DFT results

TPSS gives beta-quartz germania (remark: doubtful: it includes the strain energy of another functional's geometry) an energy relative to the Pccn structure of 6.20 meV/atom.